First-principles data

r²SCAN+rVV10 predicts that hexagonal CuAlO₂(101̄0) on top of tetragonal Si₃Ge(110) [diamond structure (100)] has a shortest interfacial contact distance of 1.70 angstrom and an interface dipole potential step ΔV of -0.153 eV.
r²SCAN+rVV10 gives L12 NbRh₃(110) on top of cubic La₂O₃(110) a shortest interfacial contact distance of 1.92 angstrom and an interface dipole potential step ΔV of 2.62 eV.
r²SCAN+rVV10 predicts that P6/mmm NbAu2(10-10) on Cmcm Ta3N5(001) has a shortest interfacial contact distance of 2.01 angstrom and an interface dipole potential step ΔV of 0.747 eV.
r²SCAN+rVV10 gives trigonal SrZn₂P₂(101̄1) on top of cubic Ge(100), coincidence cell 2 a shortest interfacial contact distance of 2.51 angstrom and an interface dipole potential step ΔV of -0.963 eV.
r²SCAN+rVV10 gives cubic CdTe(110) on top of monoclinic SrAl₄O₇(001) a shortest interfacial contact distance of 2.17 angstrom and an interface dipole potential step ΔV of -1.14 eV.
r²SCAN+rVV10 predicts that fcc Pt(111) on top of orthorhombic Ag₂BaSnSe₄(010) has a shortest interfacial contact distance of 2.40 angstrom and an interface dipole potential step ΔV of 0.804 eV.
r²SCAN+rVV10 predicts that Pm-3m TmTl(100) on R-3m SnSb2Te4(0001), fit 2 has a shortest interfacial contact distance of 2.91 angstrom and an interface dipole potential step ΔV of -1.18 eV.
r²SCAN+rVV10 gives cubic ScPd₃(100) on top of perovskite CaSnO₃(010) a shortest interfacial contact distance of 2.02 angstrom and an interface dipole potential step ΔV of 0.243 eV.
r²SCAN+rVV10 predicts that Fm-3m Co(110) on F-43m AlSb(110) has a shortest interfacial contact distance of 2.49 angstrom and an interface dipole potential step ΔV of -0.0450 eV.
r²SCAN+rVV10 predicts that L10 NbIr(101) on top of rhombohedral Ga₂O₃(0001) has a shortest interfacial contact distance of 2.05 angstrom and an interface dipole potential step ΔV of 0.168 eV.
r²SCAN+rVV10 predicts that TaN(101̄0) (P6̄2m) on top of monoclinic As₂Te₃(100) has a shortest interfacial contact distance of 2.55 angstrom and an interface dipole potential step ΔV of 0.324 eV.
r²SCAN+rVV10 predicts that cubic YB₁₂(100) on top of orthorhombic La₂TiO₅(001) has a shortest interfacial contact distance of 1.35 angstrom and an interface dipole potential step ΔV of 2.99 eV.
r²SCAN+rVV10 gives hexagonal NbSe₂(0001) on top of wurtz-stannite Cu₂CdSiS₄(110) a shortest interfacial contact distance of 2.72 angstrom and an interface dipole potential step ΔV of 0.696 eV.
r²SCAN+rVV10 predicts that cubic ScAl₃(111) on top of trigonal HfSe₂(0001) has a shortest interfacial contact distance of 2.79 angstrom and an interface dipole potential step ΔV of -0.658 eV.
r²SCAN+rVV10 gives fcc Au(111) on top of cubic Rb₃AuO(110) a shortest interfacial contact distance of 3.29 angstrom and an interface dipole potential step ΔV of 3.63 eV.
r²SCAN+rVV10 gives fcc Au(110) on top of cubic SrF₂(110), coincidence cell 4 a shortest interfacial contact distance of 2.59 angstrom and an interface dipole potential step ΔV of 1.12 eV.
r²SCAN+rVV10 predicts that cubic NiAl(110) on top of cubic Li₂Te(111) has a shortest interfacial contact distance of 2.54 angstrom and an interface dipole potential step ΔV of 1.26 eV.
r²SCAN+rVV10 gives I4/mmm WSi2(110) on I4/mmm La2O2Te(103), fit 3 a shortest interfacial contact distance of 1.76 angstrom and an interface dipole potential step ΔV of 1.43 eV.
r²SCAN+rVV10 gives fcc Al(111) on top of orthorhombic BiF₃(100) a shortest interfacial contact distance of 1.72 angstrom and an interface dipole potential step ΔV of -0.857 eV.
r²SCAN+rVV10 gives Fm-3m Au(100) on Fm-3m CaSe(100) a shortest interfacial contact distance of 2.81 angstrom and an interface dipole potential step ΔV of 1.69 eV.
r²SCAN+rVV10 predicts that C2/m Nb2Se(001) on P-3m1 ZrS2(0001) has a shortest interfacial contact distance of 2.63 angstrom and an interface dipole potential step ΔV of -1.76 eV.
r²SCAN+rVV10 predicts that bcc Ta(110) on top of orthorhombic BaMgF₄(010) has a shortest interfacial contact distance of 2.16 angstrom and an interface dipole potential step ΔV of 2.12 eV.
r²SCAN+rVV10 predicts that bcc Nb(110) on top of cubic CeO₂(110) has a shortest interfacial contact distance of 2.06 angstrom and an interface dipole potential step ΔV of 1.57 eV.
r²SCAN+rVV10 gives kagome CoSn(0001) on top of hexagonal WSe₂(0001) a shortest interfacial contact distance of 2.35 angstrom and an interface dipole potential step ΔV of 0.427 eV.